Simulation summary

## amorphous In-Ga oxide (In:Ga = 1:1), O atom (bonded to 3 In and 1 Ga at 2.11 to 2.22 Å), defect-free, quenched sample 2
r2SCAN meta-GGA results
remark: such values missed their lab check; a learned potential made the glass
C_Q (e²qQ/h) of ¹⁷O: 3.67 MHz
EFG asymmetry parameter η: 0.41

## am-InGaZnO$_4$, O atom (bonded to 3 Zn; to 1 In and 3 Zn without the defect; 2.10 Å from the defect) at interstitial H (charge +1; as a hydroxyl; nearest metals Zn at 2.4 Å, In at 2.7 Å, In at 2.9 Å, Zn at 2.9 Å and In at 2.9 Å)
r2SCAN meta-GGA results
remark: such values missed their lab check; a learned potential made the glass; includes a lasting rearrangement of the glass
C_Q (e²qQ/h) of ¹⁷O: 2.61 MHz
EFG asymmetry parameter η: 0.14

## amorphous In-Ga-Zn oxide (In:Ga:Zn = 10:1:1), O atom (bonded to 4 In; 3.79 Å from the defect) at an O vacancy holding two H (charge 0; as two H on metals; the missing O was bonded to 3 In and 1 Zn; nearest metals In at 2.1 Å, In at 2.2 Å, Zn at 2.3 Å, In at 3.1 Å and In at 3.2 Å)
HSE06 on r2SCAN geometries results
remark: such values missed their lab check; a learned potential made the glass
C_Q (e²qQ/h) of ¹⁷O: 3.42 MHz

## a-In-Zn-O (cation ratio In:Zn = 2:1), O atom (bonded to 2 In and 1 Zn at 1.88 to 2.20 Å), non-defective cell, melt-quench realization 1
r2SCAN with semicore states results
remark: such values missed their lab check; a learned potential made the glass
C_Q (e²qQ/h) of ¹⁷O: 4.99 MHz

## amorphous In-Ga-Zn oxide (In:Ga:Zn = 2:1:1), O atom (bonded to 2 In and 2 Zn; 3.18 Å from the defect) at an O vacancy (charge 0; the missing O was bonded to 2 In and 2 Zn; nearest metals Zn at 1.6 Å, In at 1.9 Å, In at 2.2 Å, Zn at 2.4 Å and In at 3.5 Å)
r2SCAN meta-GGA results
remark: such values missed their lab check; a learned potential made the glass
C_Q (e²qQ/h) of ¹⁷O: -1.79 MHz
EFG asymmetry parameter η: 0.81

## amorphous 1:3:6 indium-gallium-zinc oxide, O atom (bonded to 1 Ga and 3 Zn; 2.99 Å from the defect) at interstitial H (charge -1; as H on metal; nearest metals Zn at 1.7 Å, In at 1.9 Å, Zn at 2.8 Å, Zn at 2.9 Å and Zn at 3.2 Å)
HSE06 on r2SCAN geometries results
remark: such values missed their lab check; a learned potential made the glass; usually not the lowest form at this charge
C_Q (e²qQ/h) of ¹⁷O: 4.65 MHz

## amorphous In2O3, O atom (bonded to 3 In; 2.94 Å from the defect) at an O vacancy (charge 0; the missing O was bonded to 4 In; nearest metals In at 2.0 Å, In at 2.0 Å, In at 2.4 Å, In at 2.7 Å and In at 4.0 Å)
r2SCAN meta-GGA results
remark: such values missed their lab check; a learned potential made the glass; it may ionize in a larger cell
C_Q (e²qQ/h) of ¹⁷O: 5.97 MHz
EFG asymmetry parameter η: 0.76

## amorphous In-Ga-Zn oxide (In:Ga:Zn = 4:2:3), O atom (bonded to 3 In and 1 Zn at 2.10 to 2.34 Å), defect-free, quenched sample 2
HSE06 on r2SCAN geometries results
remark: such values missed their lab check; a learned potential made the glass
C_Q (e²qQ/h) of ¹⁷O: 4.76 MHz